* homogeneous gas reaction RhF6 + SiCl3 → RhF5 + SiCl3F (abstraction route): ωB97X-D3(BJ) Rh–F interatomic distance for the bond that reacts in the first reactant 1.81 Å, MBO of the reacting Rh–F bond in reactant 1 0.90, Rh Hirshfeld charge (first reactant) 1.05 e
* gas-phase RhF6 + Zn(C2H5)2 ligand-exchange product complex before dissociation into Rh(C2H5)F5 and Zn(C2H5)F, quartet electronic state: ωB97X-D3(BJ) Rh–F distance (bond broken in the reaction) 4.78 Å, MBO of the Rh–F bond that breaks in the reaction 0.00, Zn–C distance (bond broken in the reaction) 4.83 Å, MBO of the Zn–C bond that breaks in the reaction 0.00, Rh–C distance (bond formed in the reaction) 2.06 Å, Mayer bond order (MBO) of the Rh–C bond created during the reaction 0.89